Calculations on neutral V_As (8-fold site) in tetragonal Ti2SiAs3 in P-4m2, tetragonal (48-atom cell, from the pure elements) with PBEsol yield a formation energy E_f of 1.60 eV.
Calculations on a (110)-oriented surface of orthorhombic VS in Pnma, orthorhombic (5.5 Å film) with r2SCAN (remark: doubtful) yield an electronic DOS in a window of about ±0.2 eV centered on the Fermi energy of 0.440 states/eV per atom, a spin polarization ratio near the Fermi energy of 73.36 % and a largest on-site spin moment of 2.181 μB.
With AM05, we obtain for N_O (4-fold site) in rhombohedral In6WO12 in R-3, rhombohedral (8.33% N) a total magnetic moment per cell of 1 μB and a largest on-site spin moment of 0.611 μB.
Calculations on a (101)-oriented surface of tetragonal Sc2Cu2In in P4/mbm, tetragonal (12.3 Å film) with r2SCAN yield a work function φ of 3.35 eV.
Calculations on Ir_Cu in stannite-type Cu2ZnSnSe4 (1 in 8) with r2SCAN+D3(BJ)-ATM (remark: doubtful: it includes the strain energy of another functional's geometry) yield a substitution energy E_sub of 2.54 eV.
With PBEsol, we obtain for the (110) surface of CuAuSn in F-43m (8.6 Å film) a calculated bandgap energy of 0.00 eV.
Calculations on P_C (site 2 of 2) in monoclinic LiC2O2 in C2/m, monoclinic (1 in 20) with PET-OMat-S (machine-learned potential) yield a substitution energy E_sub of 0.61 eV.
Calculations on Pb_Ag (next to 4 Ag, 5 Al and 4 Cu) in tetragonal Ag3CuAl3 in I4mm, tetragonal (1 in 15) with HSE12 yield an electronic DOS in a window of about ±0.4 eV centered on the Fermi energy of 0.267 states/eV per atom.
Calculations on Se substituting for O (site 2 of 2) in fergusonite LaNbO4 in C2/c (1 in 16) with PBEsol yield a substitution energy E_sub of 4.47 eV.
Calculations on neutral Sc_Cr in rhombohedral ScCrS3 in R-3, rhombohedral (30-atom cell, from the pure elements) with mBEEF (remark: doubtful: it includes the strain energy of another functional's geometry) yield a formation energy E_f of -2.71 eV.
With r2SCAN, we obtain for a (001)-oriented surface of tetragonal Mg2Ni4C in I4_1/amd, tetragonal (11.2 Å film) a ⟨dNN⟩ of 2.086 Å, a z_max − z_min of the slab's atomic positions of 9.689 Å and a shortest interatomic contact of 1.816 Å.
With HSE06, we obtain for trigonal Sc3Ir2Co in P-3m1, trigonal an electronic DOS in a window of about ±0.4 eV centered on the Fermi energy of 0.280 states/eV per atom and a largest on-site spin moment of 1.608 μB.
With HSE06, we obtain for a (110)-oriented surface of tetragonal Hf2Nb2Zn in I4/mmm, tetragonal (7.0 Å film) (remark: doubtful: it includes the strain energy of another functional's geometry) a γ_surf of 2.01 J/m^2.
Calculations on a (100)-oriented surface of ThCr2Si2-type TbFe2Ge2 (5.9 Å film) with HSEsol (remark: doubtful: it includes the strain energy of another functional's geometry) yield a γ_surf of 0.91 J/m^2.
With PBEsol, we obtain for neutral Pd_Sn in tetragonal Pd2AuSn in P4/mmm, tetragonal (32-atom cell) an electronic DOS in a window of about ±0.4 eV centered on the Fermi energy of 0.429 states/eV per atom.
Calculations on the (110) surface of La2Fe2P2N in C2/m (3.5 Å film) with PET-OMat-S (machine-learned potential) yield a γ_surf of 1.09 J/m^2.